First-principles data

[r2SCAN meta-GGA] Co2Pt6Ni in Fmmm, neutral Pt vacancy (next to 3 Co, 1 Ni and 8 Pt), 27-atom cell: average outward displacement of the defect's nearest neighbors = -0.043 Å, largest atomic shift in the host crystal = 0.069 Å
[r2SCAN+D3(BJ)] hexagonal InGaS2 in P63mc, neutral antisite Ga on the In sublattice, supercell of 32 atoms: average outward displacement of the defect's nearest neighbors = -0.149 Å, largest atomic shift in the host crystal = 0.173 Å
[r2SCAN meta-GGA] tetragonal HfPt2Ag in P4/mmm, neutral antisite Pt on the Hf sublattice, supercell of 32 atoms: average outward displacement of the defect's nearest neighbors = 0.027 Å, largest atomic shift in the host crystal = 0.071 Å
[r2SCAN meta-GGA] orthorhombic MoBiO4 in Pnc2, neutral antisite Bi on the Mo sublattice, supercell of 24 atoms: average outward displacement of the defect's nearest neighbors = 0.257 Å, largest atomic shift in the host crystal = 0.835 Å
[r2SCAN meta-GGA] trigonal PdNi3Au3In3 in P3m1, neutral Au monovacancy (next to 3 Au, 3 In and 5 Ni), supercell of 30 atoms: average outward displacement of the defect's nearest neighbors = -0.061 Å, largest atomic shift in the host crystal = 0.194 Å
[r2SCAN meta-GGA] monoclinic Nb10Mo in C2/m, neutral Nb monovacancy (site 4 of 5), supercell of 33 atoms: average outward displacement of the defect's nearest neighbors = -0.034 Å, largest atomic shift in the host crystal = 0.228 Å
[DFT (PBEsol)] hcp Rh in P63/mmc, neutral monovacancy, supercell of 36 atoms: average outward displacement of the defect's nearest neighbors = -0.043 Å, largest atomic shift in the host crystal = 0.053 Å
[r2SCAN meta-GGA] SrAl2Te4 in I422, neutral Te vacancy, 28-atom cell: average outward displacement of the defect's nearest neighbors = -0.267 Å, largest atomic shift in the host crystal = 0.354 Å
[r2SCAN meta-GGA] monoclinic TaNb3As2P2 in C2, neutral P monovacancy, supercell of 32 atoms: average outward displacement of the defect's nearest neighbors = 0.029 Å, largest atomic shift in the host crystal = 0.059 Å
[r2SCAN meta-GGA] monoclinic Ni5Cu3In4 in P2/m, neutral Cu monovacancy (next to 2 Cu, 4 In and 6 Ni), supercell of 24 atoms: average outward displacement of the defect's nearest neighbors = 0.012 Å, largest atomic shift in the host crystal = 0.154 Å
[r2SCAN meta-GGA] orthorhombic Ga5AlP4Sb2 in Pmm2, neutral Al monovacancy, supercell of 48 atoms: average outward displacement of the defect's nearest neighbors = -0.034 Å, largest atomic shift in the host crystal = 0.097 Å
[r2SCAN meta-GGA] trigonal Hf3Zr3NiSb2 in P31m, neutral antisite Ni on the Hf sublattice, supercell of 27 atoms (remark: doubtful: the result may have an error that comes from the set-up or the analysis): average outward displacement of the defect's nearest neighbors = 0.053 Å
[r2SCAN meta-GGA] hexagonal Nb2Cr3Si in P63/mmc, neutral antisite Cr on the Nb sublattice, supercell of 36 atoms: average outward displacement of the defect's nearest neighbors = -0.024 Å, largest atomic shift in the host crystal = 0.053 Å
[r2SCAN meta-GGA] SnSi6C4Ge3 in Cm, neutral C vacancy (site 1 of 4), 42-atom cell (remark: doubtful: a label or description may not fit the structure that was computed): average outward displacement of the defect's nearest neighbors = -0.246 Å
[r2SCAN meta-GGA] tetragonal Sr2Pt4Zn3Al in P-4m2, neutral antisite Zn on the Pt sublattice (site 1 of 3), supercell of 40 atoms: average outward displacement of the defect's nearest neighbors = 0.005 Å, largest atomic shift in the host crystal = 0.048 Å
[r2SCAN meta-GGA] AgSb3 in R-3m, neutral Ag vacancy, 52-atom cell: average outward displacement of the defect's nearest neighbors = 0.061 Å, largest atomic shift in the host crystal = 0.086 Å
[r2SCAN meta-GGA] InAl6Sb7 in R3m, neutral Sb vacancy (site 6 of 7), 42-atom cell: average outward displacement of the defect's nearest neighbors = -0.276 Å, largest atomic shift in the host crystal = 0.765 Å
[r2SCAN meta-GGA] orthorhombic LiH2AsOF6 in Imma, neutral H monovacancy, supercell of 44 atoms: average outward displacement of the defect's nearest neighbors = 0.235 Å, largest atomic shift in the host crystal = 0.235 Å
[r2SCAN meta-GGA] cubic Ca3SbBr3 in Pm-3m, neutral Ca monovacancy, supercell of 28 atoms: average outward displacement of the defect's nearest neighbors = 0.037 Å, largest atomic shift in the host crystal = 0.130 Å
[r2SCAN meta-GGA] tetragonal LaTiAlGe2 in I-4m2, neutral Ti monovacancy, supercell of 25 atoms: average outward displacement of the defect's nearest neighbors = -0.053 Å, largest atomic shift in the host crystal = 0.067 Å
[r2SCAN meta-GGA] Hf6C3N2O in P-1, neutral N vacancy, 36-atom cell: average outward displacement of the defect's nearest neighbors = 0.055 Å, largest atomic shift in the host crystal = 0.074 Å
[r2SCAN meta-GGA] tetragonal MgLa2Ge2 in P4/mbm, neutral antisite La on the Mg sublattice, supercell of 30 atoms: average outward displacement of the defect's nearest neighbors = 0.031 Å, largest atomic shift in the host crystal = 0.087 Å
[r2SCAN meta-GGA] Sr3TaTi2O9 in P-3m1, neutral O vacancy (next to 2 Ti), 30-atom cell: average outward displacement of the defect's nearest neighbors = 0.013 Å, largest atomic shift in the host crystal = 0.131 Å
[r2SCAN meta-GGA] orthorhombic Ge5Si2 in Imma, neutral Si monovacancy, supercell of 28 atoms (remark: doubtful: a label or description may not fit the structure that was computed): average outward displacement of the defect's nearest neighbors = -0.543 Å, largest atomic shift in the host crystal = 2.088 Å